First-principles data

* Ca2Pt3AuSi4 (P-4m2): DFT (r2SCAN) volume per atom 17.8 Å^3/atom